{"compound": "rhombohedral Na2NbSbO6", "space_group": "#148", "system": "R-3 atomic arrangement with 100% mixed pairs", "method": "MACE-MPA-0 (machine-learned potential)", "atomic volume [Å^3/atom]": 14}
{"compound": "tetragonal ordered Sr0.5Ca0.5ReBi2", "space_group": "#99", "method": "DFT-PBE", "atomic volume [Å^3/atom]": 27}